DFT results

Ti2GaAl (Pmmm), (110) surface, 4.6 Å film; DFT-r2SCAN; vacuum work function: 4.4 eV
BaSrZrSnO₆ (P4₂/mmc, #131); DFT-PBEsol; heat of formation: -2.9 eV per atom
beta-trigermanium tetranitride, (0001) facet, 7.8 Å thick; DFT-PBEsol; calculated direct band gap: 0.605 eV
ordered BeZn₀.₅Cd₀.₅O₂ (Pm, #6), neutral Zn-on-Cd antisite, simulation box of 32 atoms; DFT-PBEsol; calculated largest spacing between adjacent energy levels near the Fermi level: 1.537 eV; calculated gap between the highest occupied and lowest unoccupied levels: 1.537 eV
ordered Sn₀.₂₅Si₀.₇₅O₂ (P2, #3); PBE+D3 (remark: doubtful); directionally averaged hole effective mass (harmonic mean): 1.388 m₀
AlGaP2 (Pmmn), (001) surface, 21.6 Å film; RPBE; vacuum work function: 4.8 eV
Cd2HgSeTe2 (P3m1), (11-20) surface, 9.0 Å film; SCAN; ionization potential (IP): 5.5 eV
titanium niobium silicide (TiNbSi₄) (Amm2, #38), neutral Ti-on-Si antisite (site 3 of 4), simulation box of 30 atoms; DFT-PBE; electronic DOS in a window of about ±0.4 eV centered on the Fermi energy: 0.433 states/eV per atom
Al3AsSb2 (P-4m2), neutral Al interstitial, 24-atom cell; revTPSS (remark: doubtful); total magnetization of the cell: 0.219 μB; maximum local spin moment: 0.008 μB
hcp Zn (P63/mmc); DFT-r2SCAN; average bond length from Zn to its 12 closest atoms: 2.735 Å
GeSiN2O (Cm), (010) surface, 4.5 Å film; DFT-HSE06; calculated direct band gap: 1.947 eV
strontium gold arsenide (SrAu₂As₂) (P4/nmm, #129), (1 0 0) facet, 6.8 Å thick; revPBE+D3(BJ); calculated bandgap: 0.0 eV